Simulation summary

formula, space group, case, functional, remark, valence band maximum below the vacuum level [eV]
CaMgGe, Pnma, "(100) surface, 7.4 Å film", HSE03+SOC, -, 2.09
ZnBaSe2, P4_2/m, "(101)-oriented surface, d_slab = 4.3 Å", DFT (r2SCAN), -, 5.29
LaOH, R-3m, "(11-20) surface, 4.0 Å film", HISS, -, 5.64
BSe, R3m, "2D sheet, 2 layers thick", r2SCAN+D3(BJ), doubtful: the cell may not be fully relaxed, 5.53
SrHN, I4mm, "(110)-oriented surface, d_slab = 15.9 Å", HLE17, -, 3.22
In4Se3S, Pm, "sheet, 1 layer", DFT (LDA), doubtful, 6.17
NbTbBa2O6, I4/m, "(100)-oriented surface, d_slab = 8.9 Å", hybrid DFT (HSE06), -, 5.85
Hf3SSe2Te3, -, sheet, DFT (r2SCAN), -, 4.95